First-principles data

| compound | symmetry | case | functional | remark | result |
|---|---|---|---|---|---|
| chalcopyrite GaCuTe2 | - | - | HSE06 hybrid DFT | - | highest zone-centre vibration of the computed cell 208.5 cm⁻¹ |
| NaCl-type ZnS | - | - | DFT (PBEsol) | - | highest zone-centre vibration of the computed cell 271.9 cm⁻¹ |
| La4Te2Se2HF3 | No. 8 | - | r2SCAN meta-GGA | - | highest zone-centre vibration of the computed cell 918.6 cm⁻¹; energy of mixing from La2TeSeH2 and La2TeSeF2 in the P-6m2 structure 2.360 meV/atom |
| ordered CuTa0.75Nb0.25O3 | No. 5 | - | r2SCAN meta-GGA | - | highest zone-centre vibration of the computed cell 915.8 cm⁻¹; energy of mixing from CuNbO3 and CuTaO3 in the C2/m structure 1.338 meV/atom |
| InScCl4Br2 | No. 5 | - | r2SCAN+D3(BJ) | - | highest zone-centre vibration of the computed cell 313.4 cm⁻¹; energy of mixing from ScCl2Br and InCl2Br in the C2/m structure 10.45 meV/atom |
| InTe | No. 8 | - | r2SCAN+D3(BJ) | - | highest zone-centre vibration of the computed cell 205.7 cm⁻¹ |
| ordered Al0.75Ga0.25P0.5Sb0.5 | No. 5 | - | HSE06 hybrid DFT | - | highest zone-centre vibration of the computed cell 426.5 cm⁻¹; energy of mixing from Al2PSb and Ga2PSb in the I-42d structure 1.969 meV/atom |
| GaHg2CuS4 | No. 121 | - | r2SCAN meta-GGA | - | highest zone-centre vibration of the computed cell 320.0 cm⁻¹ |
| BiSbNb2O8 | I-4 | - | SevenNet-0 (machine-learned potential) | - | highest zone-centre vibration of the computed cell 746.3 cm⁻¹ |
| IrNaSeS | No. 8 | - | DFT (PBEsol) | - | highest zone-centre vibration of the computed cell 321.6 cm⁻¹; energy of mixing from NaIrS2 and NaIrSe2 in the R-3m structure 9.476 meV/atom |
| chalcopyrite-ordered GaAs0.5Sb0.5 | - | - | MACE-MPA-0 (machine-learned potential) | - | highest zone-centre vibration of the computed cell 230.1 cm⁻¹ |
| BiIrLiAsO6 | No. 146 | - | r2SCAN meta-GGA | - | highest zone-centre vibration of the computed cell 662.9 cm⁻¹ |
| In4NSb3 | No. 25 | - | PET-OMAD-S (machine-learned potential) | - | highest zone-centre vibration of the computed cell 470.1 cm⁻¹ |
| wurtzite HgTe | No. 186 | - | DFT (PBEsol) | - | highest zone-centre vibration of the computed cell 142.9 cm⁻¹ |
| Bi2BeK3Cs | No. 160 | - | r2SCAN meta-GGA | - | highest zone-centre vibration of the computed cell 653.6 cm⁻¹; energy of mixing from Cs4BeBi2 and K4BeBi2 in the R-3m structure 12.79 meV/atom |
| SnNi2O4 | No. 227 | - | HSE06 hybrid DFT | not the ground state | highest zone-centre vibration of the computed cell 717.6 cm⁻¹; largest spin moment on one atom 1.742 μB |
| ordered La2Ti2Si0.5Ge0.5O9 | No. 8 | - | HSE06 hybrid DFT | - | highest zone-centre vibration of the computed cell 1040 cm⁻¹ |
| Co3K2CsSe6 | No. 12 | - | HSE06 hybrid DFT | - | highest zone-centre vibration of the computed cell 293.9 cm⁻¹; energy of mixing from KCoSe2 and CsCoSe2 in the R-3m structure 10.21 meV/atom |
| InAlGaBP4 | No. 6 | - | HSE06 hybrid DFT | - | highest zone-centre vibration of the computed cell 686.8 cm⁻¹; energy of mixing from GaAl2BP4 and GaIn2BP4 in the Pm structure -7.966 meV/atom |
| MnRb2I4 | No. 139 | -0.75% biaxial strain in the (001) plane | DFT (PBEsol) | - | highest zone-centre vibration of the computed cell 155.7 cm⁻¹; largest spin moment on one atom 4.334 μB; energy relative to the unstrained cell 0.411 meV/atom; mean in-plane stress, positive in tension -0.219 GPa |
| IrCo3Sb4Te4 | No. 146 | - | HSE06 hybrid DFT | - | highest zone-centre vibration of the computed cell 262.7 cm⁻¹; energy of mixing from IrSbTe and CoSbTe in the P213 structure 6.345 meV/atom |
| ordered Mg1.5Zn0.5GeO4 | No. 8 | - | r2SCAN meta-GGA | - | highest zone-centre vibration of the computed cell 741.8 cm⁻¹ |
| Mo3WO6 | R3 | - | r2SCAN meta-GGA | - | highest zone-centre vibration of the computed cell 723.8 cm⁻¹; energy of mixing from Mo2O3 and W2O3 in the R-3c structure -7.803 meV/atom |
| MgCd3F8 | Immm | - | r2SCAN meta-GGA | - | highest zone-centre vibration of the computed cell 488.8 cm⁻¹; energy of mixing from MgF2 and CdF2 in the P42/mnm structure 17.31 meV/atom |